Computed values

Task: estimate the optPBE-vdW result for a neutral barium-site vacancy (site 3 of 4) in Ba4Au3Al (#25) (supercell of 32 atoms).
Answer: density of states within about 0.4 eV of the Fermi level 0.773 states/eV per atom

Q: What does HSE12s give for a neutral Ta-on-Nb antisite (site 4 of 5) in TaNb5As2P4 (Cm) (36-atom cell)?
A: The density of states within about 0.4 eV of the Fermi level is 0.158 states/eV per atom.